Computed values

When the reaction SiH3SiH2* → SiH3* + SiH2* on Mo/Si-terminated tetragonal MoSi2(110) is calculated with r²SCAN+rVV10//rev-vdW-DF2 (remark: the same calculation in rev-vdW-DF2 missed its lab check; an adsorbate has partly split), the forward barrier Ea,fwd, referenced to the adsorbed reactant is 0.64 eV.
We ran RPBE//rev-vdW-DF2 on the elementary step CHC* + * → C2* + H* on tetragonal WSi2(112) with Si termination (remark: a much lower path may exist) and found that its forward barrier Ea,fwd, referenced to the adsorbed reactant is 1.86 eV.
When the reaction NH2NH* → NH2N* + H* on Ir(111) is calculated with r²SCAN+rVV10//rev-vdW-DF2 (remark: the same calculation in rev-vdW-DF2 missed its lab check), the forward barrier Ea,fwd, referenced to the adsorbed reactant is 1.32 eV.
We ran r²SCAN+rVV10//rev-vdW-DF2 on the fragmentation of adsorbed Ru(CO)4 into Ru(CO)3 and CO adspecies on Al-terminated RuAl(100) (remark: the same calculation in rev-vdW-DF2 missed its lab check; it probably has a faster way to split) and found that its forward barrier Ea,fwd, referenced to the adsorbed reactant is 0.00 eV and its apparent activation barrier, referenced to the gas-phase reactant is -3.14 eV.
We ran optB88-vdW//rev-vdW-DF2 on the reaction CH3F* → CH3* + F* on Ru(0001) (remark: the same calculation in rev-vdW-DF2 missed its lab check) and found that its forward barrier Ea,fwd, referenced to the adsorbed reactant is 1.52 eV and its apparent activation barrier, referenced to the gas-phase reactant is 1.19 eV.
We ran optB88-vdW//rev-vdW-DF2 on the fragmentation of adsorbed Si3H8 into adsorbed SiH3SiH2SiH2 and one hydrogen adatom on the Si-terminated (111) face of C54 TiSi2 precovered with chlorine at an areal density of 10.3 atoms/nm² (1.36 nm² cell) (remark: the same calculation in rev-vdW-DF2 missed its lab check on clean surfaces' barriers; the surface itself rearranges; the layer rearranges into a lower form than its reference; an adsorbed state may be short-lived; it may split as it lands; the layer has a lower arrangement that the search missed; counts from the reactant's rearranged layer; the top may be too high, as its layer is in a higher form than the reactant's; may include a further rebuilding of the surface) and found that its forward barrier Ea,fwd, referenced to the adsorbed reactant is 2.18 eV.
We ran r²SCAN+rVV10//rev-vdW-DF2 on the reaction Rh(CH2CHCCH2)(Cp)* → Rh(Cp)* + CH2CHCCH2* on Rh(111) (remark: the same calculation in rev-vdW-DF2 missed its lab check; the slab's lower magnetic state isn't used) and found that its forward barrier Ea,fwd, referenced to the adsorbed reactant is 0.09 eV.
We ran optB88-vdW//rev-vdW-DF2 on SiH2CH3(ads) → CH3(ads) + SiH2(ads) on mixed-terminated (Co/Si) CoSi(100) (remark: the same calculation in rev-vdW-DF2 missed its lab check) and found that its forward barrier Ea,fwd, referenced to the adsorbed reactant is 0.93 eV.
When AlHF* → AlH* + F* on the Al-terminated Al3Ti(110) surface is calculated with RPBE//rev-vdW-DF2, the forward barrier Ea,fwd, referenced to the adsorbed reactant is 0.53 eV.
We ran optB88-vdW//rev-vdW-DF2 on the reaction Ir(EtCp)(cod)* → Ir(EtCp)* + cod* on Al/Ir-terminated IrAl(110) (cod: 1,5-cyclooctadiene) (remark: the same calculation in rev-vdW-DF2 missed its lab check; the path may rise further; only an estimate, as no saddle converged) and found that its forward barrier Ea,fwd, referenced to the adsorbed reactant is 1.28 eV and its apparent activation barrier, referenced to the gas-phase reactant is 0.14 eV.
We ran optB88-vdW//rev-vdW-DF2 on the reaction cyclo[CH2CH2CH2CH2CHCH]* → cyclo[CH2CH2CH2CHCHCH]* + H* on Mo(321) (remark: the same calculation in rev-vdW-DF2 missed its lab check) and found that its forward barrier Ea,fwd, referenced to the adsorbed reactant is 0.28 eV and its apparent activation barrier, referenced to the gas-phase reactant is -1.54 eV.
We ran rev-vdW-DF2 on dissociation of cyclo[CH(SiCl2)CHCHCHCH]* into cyclo[CH(SiCl)CHCHCHCH]* and Cl* on the Ru/Si-terminated (110) slab of CsCl-type RuSi (remark: this method missed its lab check) and found that its forward barrier Ea,fwd, referenced to the adsorbed reactant is 0.62 eV.
We ran RPBE//rev-vdW-DF2 on the decomposition CH3O* → HCHO* + H* over Ni-terminated δ-Ni2Si(100), indexed with b < a < c and found that its forward barrier Ea,fwd, referenced to the adsorbed reactant is 1.06 eV.
When the reaction HBr* → Br* + H* on Si-terminated TiSi(210) (axes b < c < a) is calculated with optB88-vdW//rev-vdW-DF2 (remark: the same calculation in rev-vdW-DF2 missed its lab check; the saddle is mainly another motion than the bond's breaking), the forward barrier Ea,fwd, referenced to the adsorbed reactant is 0.05 eV and the apparent activation barrier, referenced to the gas-phase reactant is -0.50 eV.
When the reaction Ni(iPr-dad)2* → Ni(CH3CH(CH3)NCHCNCH(CH3)CH3)(iPr-dad)* + H* on Si-terminated NiSi2(111) (iPr-dad: 1,4-diisopropyl-1,4-diazabutadiene) is calculated with rev-vdW-DF2 (remark: this method missed its lab check), the forward barrier Ea,fwd, referenced to the adsorbed reactant is 1.25 eV and the apparent activation barrier, referenced to the gas-phase reactant is -0.03 eV.
When the decomposition of adsorbed Ta(NH2)F4 to adsorbed Ta(NH2)F3 and adsorbed F on the nitrogen-terminated (10-11) face of ε-TaN is calculated with r²SCAN+rVV10//rev-vdW-DF2 (remark: the same calculation in rev-vdW-DF2 missed its lab check), the forward barrier Ea,fwd, referenced to the adsorbed reactant is 0.33 eV.
When *Ti(NH2)F3 → *Ti(NH)F3 + *H on the N/Ti-terminated TiN(100) facet is calculated with optB88-vdW//rev-vdW-DF2 (remark: the same calculation in rev-vdW-DF2 missed its lab check), the forward barrier Ea,fwd, referenced to the adsorbed reactant is 1.44 eV.
We ran optB88-vdW//rev-vdW-DF2 on C2H2(ads) → 2 CH(ads) on IrSi(011) (Si termination, cell axes b < a < c) (remark: the same calculation in rev-vdW-DF2 missed its lab check; a much lower path may exist) and found that its forward barrier Ea,fwd, referenced to the adsorbed reactant is 2.30 eV and its apparent activation barrier, referenced to the gas-phase reactant is 0.19 eV.
We ran optB88-vdW//rev-vdW-DF2 on the reaction CH2C(O)CHC(O)CHO* → CH2C(O)CHC(O)CO* + H* on Cu(111) (remark: the same calculation in rev-vdW-DF2 missed its lab check) and found that its forward barrier Ea,fwd, referenced to the adsorbed reactant is 0.97 eV.
When the reaction Nb(N(CH3)2)2* → Nb(N(CH3)2)* + N(CH3)2* on Si-terminated NbSi2(10-12) is calculated with r²SCAN+rVV10//rev-vdW-DF2 (remark: the same calculation in rev-vdW-DF2 missed its lab check), the forward barrier Ea,fwd, referenced to the adsorbed reactant is 0.65 eV.
We ran r²SCAN+rVV10//rev-vdW-DF2 on the decomposition CH2NH* → CH2N* + H* over Si-terminated PtSi(011), indexed with b < a < c (remark: the same calculation in rev-vdW-DF2 missed its lab check) and found that its forward barrier Ea,fwd, referenced to the adsorbed reactant is 1.62 eV and its apparent activation barrier, referenced to the gas-phase reactant is -0.72 eV.
When the reaction AlH2* → AlH* + H* on Al-terminated Al3Ta(110) is calculated with r²SCAN+rVV10//rev-vdW-DF2 (remark: the same calculation in rev-vdW-DF2 missed its lab check; the saddle has no imaginary mode on a rigid slab; the top lies below the separated reactants or products), the forward barrier Ea,fwd, referenced to the adsorbed reactant is 0.48 eV.
When the reaction Al(CH3CH(CH2)CH3)(iPr-amd)* → Al(CH3CH(CH2)CH3)* + iPr-amd* on Al/Ni-terminated NiAl(110) (iPr-amd: N,N'-diisopropylacetamidinate) is calculated with r²SCAN+rVV10//rev-vdW-DF2 (remark: the same calculation in rev-vdW-DF2 missed its lab check; the saddle has no imaginary mode on a rigid slab; DFT didn't follow the whole path), the forward barrier Ea,fwd, referenced to the adsorbed reactant is 0.90 eV.
When the dissociation step Mo(NH2)I2(ad) → MoI2(ad) + NH2(ad) on β-Mo2N(001) with mixed Mo/N termination is calculated with optB88-vdW//rev-vdW-DF2 (remark: the same calculation in rev-vdW-DF2 missed its lab check; the program warned about an electronic state; the barrier may be far too high, as the path may not begin at the reactant's lowest pose), the forward barrier Ea,fwd, referenced to the adsorbed reactant is 0.89 eV.